Simulation summary

| formula | symmetry | case | functional | remark | result |
|---|---|---|---|---|---|
| MgPt2Al | P4/mmm | - | LAK | - | cell volume per atom 15.2 A^3/atom |
| Ni7Si | Fm-3m, #225 | uniaxial strain ε = -2.4% along [111] | SOGGA | - | DOS within ~0.2 eV of EF 1.288 states/eV per atom; spin polarization near the Fermi level -58.01 %; maximum atom-resolved spin moment 0.501 μ_B; E(ε) − E(0) 7.032 meV per atom; longitudinal stress in uniaxial tension (+) or compression (−) -9.179 GPa |
| Ag3NiCo3Ru | P1, #1 | 43% unlike-species pairs, P1 ordering | DFT-LDA | doubtful: it includes the strain energy of another functional's geometry | formation enthalpy 0.36 eV per atom |
| C6I6 | P21/c | -2.25% biaxial strain in the (001) plane, other dimensions held | rVV10 | - | calculated band-gap energy 0.96 eV |
| AgInCa2Te4 | P2/m, #10 | - | r²SCAN | - | formation enthalpy -0.98 eV per atom |
| Co6ZrP4 | P-6m2, #187 | under biaxial strain of +1.2% in the (10-10) plane | GGA-PBEsol | - | cell volume per atom 11.3 A^3/atom |
| MoKBr6 | R-3m, #166 | - | MACE-MPA-0 (machine-learned potential) | doubtful: it relaxed to a cell whose proportions differ from the given one's by over 8% | formation enthalpy -0.97 eV per atom |
| W3TiC2N2 | P3m1, #156 | using the CrW3C2N2 cell parameters | HSE | - | DOS within ~0.2 eV of EF 0.201 states/eV per atom; spin polarization near the Fermi level -2.89 %; maximum atom-resolved spin moment 0.497 μ_B |
| ordered Mg0.4Zn0.6O | Imm2, #44 | - | rigid-ion Morse (force field) | - | Hill-averaged shear modulus GH 34.61 GPa; E_VRH 95.86 GPa; isotropic Poisson ratio (VRH) 0.385; longitudinal wave speed cL in a polycrystal 6.370 km/s; polycrystalline shear wave velocity 2.756 km/s; Debye temperature derived from elastic moduli 406.8 K |
| Cd3Be2SSe4 | I-4m2, #119 | under biaxial strain of -3% in the (001) plane | mBJ | - | me* 0.23 m_0 |
| RuTi3 | Immm, #71 | - | GGA-PBEsol | - | DOS within ~0.2 eV of EF 1.093 states/eV per atom; Fermi-surface average of vF 2.727 10⁵ m/s |
| Hf3PtS6Se2 | P3m1 | - | HLE17 | - | calculated minimum direct band gap 1.334 eV |